According to DFT (r2SCAN), hexagonal Zr6CoAl2 [P-62m, #189] has a bulk modulus of 110 GPa.
At the r2SCAN shifted to the HSE06 gap level, monoclinic PbP2O7 [P2_1, #4] shows a refractive index at long wavelengths of 1.73, an electronic permittivity of 2.98, a refractive index at 589 nm of 1.77, a birefringence at long wavelengths of 0.069, a birefringence at 589 nm of 0.087 and a Abbe number of 24.